With r2SCAN+rVV10, we obtain for pyridine adsorbed on Ru(0001), with a full layer of H in fcc hollows (coverage 0.99 per nm², intact) a closest nonbonded contact between adsorbate N and surface Ru of 3.63 Å.